Calculated properties

Q: What does GGA-PBEsol give for the Mo2WTa (110) surface (Fm-3m, cubic) (film 6.7 angstroms in thickness)?
A: The surface energy σ is 3.35 J/m².

Task: estimate the GGA-PBE result for the hexagonal CdTe (11-20) surface (film 11.7 angstroms in thickness).
Answer: surface energy σ 0.17 J/m²

Q: What does PET-OMAD-S (machine-learned potential) give for the TiZrN2 (110) surface (P4/mmm, tetragonal) (film 6.7 angstroms in thickness)?
A: The surface energy σ is 1.30 J/m².

Q: What does MEAM (force field) give for the NiCo5 (001) surface (P2/m, monoclinic) (film 6.0 angstroms in thickness)?
A: The surface energy σ is 1.78 J/m².

Task: estimate the r²SCAN result for the BiCoTi (110) surface (F-43m, cubic) (film 8.4 angstroms in thickness).
Answer: surface energy σ 1.51 J/m²

Task: estimate the PET-OMAD-S (machine-learned potential) result for the PdPtSi (10-10) surface (P-62m, hexagonal) (film 5.6 angstroms in thickness).
Answer: surface energy σ 1.86 J/m²

Task: estimate the GGA-PBE result for the Al2Cu3 (100) surface (C2/m, monoclinic) (film 3.5 angstroms in thickness) (remark: doubtful: it includes the strain energy of another functional's geometry).
Answer: surface energy σ 1.34 J/m²

Q: What does GGA-PBEsol give for the (11-20) surface of CoAl (R-3m) (8.1 Å film) (remark: doubtful: it includes the strain energy of another functional's geometry)?
A: The surface energy σ is 2.06 J/m².

Q: What does r²SCAN give for the (110) surface of chalcopyrite CuGaTe2 (I-42d) (6.5 Å film) (remark: doubtful: it includes the strain energy of another functional's geometry)?
A: The surface energy σ is 0.36 J/m².

Task: estimate the optB86b-vdW result for the (001) surface of rock-salt YSe (Fm-3m) (17.1 Å film) (remark: doubtful: it includes the strain energy of another functional's geometry).
Answer: surface energy σ 0.65 J/m²

Task: estimate the rev-vdW-DF2 result for the (11-20) surface of Nb2MoCN2 (P-6m2) (7.4 Å film) (remark: doubtful: it includes the strain energy of another functional's geometry).
Answer: surface energy σ 2.99 J/m²

Task: estimate the PET-OMAD-S+D3(BJ) (machine-learned potential) result for the Al3Ga2P2As3 (100) surface (Imm2, orthorhombic) (film 8.0 angstroms in thickness).
Answer: surface energy σ 1.09 J/m²

Q: What does MACE-MPA-0 (machine-learned potential) give for the rock-salt MgS (001) surface (Fm-3m, cubic) (film 10.4 angstroms in thickness)?
A: The surface energy σ is 0.38 J/m².

Task: estimate the GGA-PBEsol result for the PdSe2 (001) surface (Pa-3, cubic) (film 6.2 angstroms in thickness) (remark: doubtful: it includes the strain energy of another functional's geometry).
Answer: surface energy σ 0.53 J/m²

Task: estimate the PET-MAD-S 1.6 (machine-learned potential) result for the ZnHgCdSe3 (11-20) surface (P3m1, trigonal) (film 10.5 angstroms in thickness).
Answer: surface energy σ 0.29 J/m²

Task: estimate the MACE-MPA-0 (machine-learned potential) result for the (010) surface of HfZrTiN3 (Imm2) (9.0 Å film).
Answer: surface energy σ 1.33 J/m²

Task: estimate the PW91 result for the WC-type NbN (11-20) surface (film 8.8 angstroms in thickness) (remark: doubtful: it includes the strain energy of another functional's geometry).
Answer: surface energy σ 2.89 J/m²

Task: estimate the GGA-PBEsol result for the fct PtFe (101) surface (film 10.9 angstroms in thickness).
Answer: surface energy σ 2.11 J/m²

Task: estimate the SevenNet-l3i5 (machine-learned potential) result for the NiCo2Si6 (100) surface (I4/mmm, tetragonal) (film 5.6 angstroms in thickness).
Answer: surface energy σ 1.55 J/m²

Task: estimate the PET-OMat-S (machine-learned potential) result for the NbTaO5 (010) surface (Cm, monoclinic) (film 5.8 angstroms in thickness).
Answer: surface energy σ 0.62 J/m²

Task: estimate the GGA-PBEsol result for the CdAg2 (001) surface (Immm, orthorhombic) (film 9.0 angstroms in thickness) (remark: doubtful: it includes the strain energy of another functional's geometry).
Answer: surface energy σ 1.10 J/m²

Task: estimate the GGA-PBE result for the Ni2Ge (10-10) surface (P63/mmc, hexagonal) (film 7.0 angstroms in thickness).
Answer: surface energy σ 1.55 J/m²

Q: What does r²SCAN give for the Hf2Y2O7 (010) surface (C2/m, monoclinic) (film 14.1 angstroms in thickness)?
A: The surface energy σ is 1.39 J/m².

Q: What does GGA-PBEsol give for the (001) surface of TiTe2 (Fd-3m) (8.1 Å film)?
A: The surface energy σ is 0.44 J/m².

Q: What does PET-MAD-S 1.6+D3(BJ) (machine-learned potential) give for the ZnSiN2 (11-20) surface (R3m, rhombohedral) (film 4.6 angstroms in thickness)?
A: The surface energy σ is 1.77 J/m².

Task: estimate the GGA-PBEsol result for the GaAl2Li3O6 (010) surface (C2/m, monoclinic) (film 4.3 angstroms in thickness).
Answer: surface energy σ 2.25 J/m²

Task: estimate the MACE-MPA-0 (machine-learned potential) result for the (100) surface of Y3Au2 (P4/mbm) (4.0 Å film).
Answer: surface energy σ 1.03 J/m²

Task: estimate the LAK result for the Ag2CO3 (001) surface (P21/m, monoclinic) (film 15.0 angstroms in thickness) (remark: doubtful: it includes the strain energy of another functional's geometry).
Answer: surface energy σ 0.60 J/m²

Q: What does PET-OMat-S (machine-learned potential) give for the (010) surface of Pb3SSeTe (Imm2) (12.6 Å film)?
A: The surface energy σ is 0.07 J/m².

Task: estimate the PBE+D3(BJ) result for the KC (100) surface (Immm, orthorhombic) (film 7.0 angstroms in thickness) (remark: doubtful: it includes the strain energy of another functional's geometry).
Answer: surface energy σ 0.40 J/m²

Q: What does rSCAN give for the Pt2Si3 (0001) surface (P63/mmc, hexagonal) (film 18.0 angstroms in thickness) (remark: doubtful: it includes the strain energy of another functional's geometry)?
A: The surface energy σ is 1.23 J/m².

Task: estimate the GGA-PBE result for the (001) surface of Mo2CoS4 (C2/m) (5.4 Å film).
Answer: surface energy σ 1.59 J/m²